Calculated properties

Compound	Symmetry	System	Method	Result	lab value
YZrFe4	F-43m, no. 216	(210)-oriented surface	DFT (r2SCAN)	surface formation energy 2.03 J/m²	-
Zn2TeS	R3m	-	HSE06+D3	computed E_g^dir 1.31 eV; computed fundamental gap including spin–orbit effects 1.01 eV; volumetric mass density 5.18 g cm⁻³; decomposition energy (negative if stable) 79 meV per atom	ZnS0.5Te0.5 (alloy): band gap 2.36 eV
SrAu2Ga2	P4/nmm, no. 129	-	Ziman's formula (on r2SCAN's electron-phonon coupling, with PBEsol's spin-orbit correction)	phonon-limited TCR at room temperature (r2SCAN, including any SOC correction) 0.342 % per K	-
Ruddlesden-Popper Ba2SnO4	I4/mmm	temperature: 300, mass of: Sn, mass: 300.0	Boltzmann equation in r2SCAN, with Sn's mass set to 300	κ_l,avg (300 K, BTE, r2SCAN, mass of one element modified) 6.20 W m⁻¹ K⁻¹; phonon thermal conductivity κ_ph in the highest-κ direction at room temperature, from the Boltzmann equation with r2SCAN and a modified mass for one element 7.02 W m⁻¹ K⁻¹; minimum over directions of the lattice thermal conductivity κ_l at room temperature from r2SCAN Boltzmann transport with mass substitution on one element 4.55 W m⁻¹ K⁻¹; κ_lat anisotropy ratio (max/min) at room temperature from the r2SCAN phonon BTE with mass substitution on a single element 1.54; κ_lat (avg., isotopically pure, 300 K, r2SCAN-BTE, mass of one element modified) 6.25 W m⁻¹ K⁻¹; mean phonon Γ/ω at room temperature (r2SCAN BTE, atomic mass of one species altered) 2.31 %	-